Within EAM (force field), FeCu2Pt (P4/mmm) (remark: doubtful: the cell and its end members may not have kept one structure) is found to have an energy relative to the composition-weighted average of Fe3Pt and Cu3Pt in their Pm-3m forms of 3.491 meV atom⁻¹.